First-principles data

r²SCAN+rVV10 gives ZrW2Te6 (P-31m) a density of 8.239 g/cc, a mean nearest-neighbour (NN) spacing of 2.771 angstrom, a length of lattice vector a of 6.368 angstrom, a lattice constant c of 7.028 angstrom and a mean W–neighbor distance (6 nearest neighbors) of 2.762 angstrom.

TASK gives CoIn2 (I4/mcm) a DOS near E_F (about ±0.2 eV) of 0.665 states/eV per atom.

HSE06 predicts that aluminum substituting for mercury in CuHgF₅ (C2/m) (sublattice concentration 1/4) has a substitutional energy of -9.21 eV.

PBEsol gives VW₂GeSi₅(100) (Fmm2) (6.8 Å thick) a mean nearest-neighbour (NN) spacing of 2.539 angstrom, a distance between the top and bottom atomic planes of the slab of 4.785 angstrom and a minimum atomic pair distance r_min of 2.480 angstrom.

r²SCAN+SOC gives lithium substituting for gold (5-fold site) in Ba₂Au₃CuAs₄ (C222) (sublattice concentration 1/9) a DOS near E_F (about ±0.4 eV) of 0.356 states/eV per atom.

MACE-MPA-0 (machine-learned potential) predicts that ScZrTi2P2 (I4mm) has an atomic volume of 16.5 A^3/atom.

LDA gives Sc2Pd3Au4 (C2/m) an E_form of -0.72 eV per atom.

rev-vdW-DF2 predicts that In₂Al₃PAs₄(010) (Cm) (8.2 Å thick) has a computed E_g (direct) of 1.235 eV.